DFT results

LAK on r2SCAN geometries predicts that an O atom (bonded to 1 In and 2 Ga; to 2 In and 2 Ga without the defect; 3.23 Å from the defect) at an O vacancy holding two H (charge +2; as one H on metal and a hydroxyl; the missing O was bonded to 3 Ga; nearest metals Ga at 1.6 Å, Ga at 2.1 Å, Ga at 2.7 Å, Ga at 2.9 Å and In at 3.4 Å) in amorphous InGaZnO4 (cooled at 3 K/ps) (remark: such values missed their lab check; a learned potential made the glass; includes a lasting rearrangement of the glass) has a quadrupole coupling C_Q of ¹⁷O of 3.11 MHz.